Formula & Space group & System & Theory & Remark & Result \\
\hline
orthorhombic FeN$_2$Sr & Cmce, orthorhombic & (100)-plane biaxial strain: +1.5% & r2SCAN & - & volume 14 Å³ per atom \\
triclinic CdPbSe$_4$Sn$_2$ & P$\bar{1}$, triclinic & - & PBEsol & - & volume 26 Å³ per atom \\
Cr4ZrSe8 & P-3m1 & +2.25% biaxial strain in the (0001) plane & OFR2 & - & density of states within about 0.4 eV of the Fermi level 0.342 states/eV per atom; spin polarisation near the Fermi level 60.44 %; largest spin moment on one atom 2.924 μB \\
monoclinic Ag$_4$Sn & C2/m, monoclinic & (100)-plane biaxial strain: +3.6% & PBEsol+D3(BJ) & - & density of states within about 0.2 eV of the Fermi level 0.271 states/eV per atom \\
hexagonal Au$_3$B$_2$Y & P6/mmm, hexagonal & - & r2SCAN+rVV10 & - & density of states within about 0.2 eV of the Fermi level 0.516 states/eV per atom \\
tetragonal HfO$_6$Sr$_2$Ti & P4mm, tetragonal & - & MACE-MPA-0 (machine-learned potential) & - & formation energy -3.4 eV per atom \\
hexagonal Ga$_2$La & P6/mmm, hexagonal & - & MGGAC & - & density of states within about 0.2 eV of the Fermi level 0.448 states/eV per atom; mean Fermi velocity 5.237 10⁵ m/s \\
tetragonal AgCu$_2$SbTe$_4$ & I$\bar{4}$2m, tetragonal & - & LDA & doubtful: it includes the strain energy of another functional's geometry & formation energy 0.1 eV per atom \\